Simulation summary

ZrNiB4 (Cmmm) | TASK | density of states within about 0.4 eV of the Fermi level: 0.276 states/eV per atom
TiTaCu2Ge4 (P4mm) | mBEEF | density of states within about 0.4 eV of the Fermi level: 0.246 states/eV per atom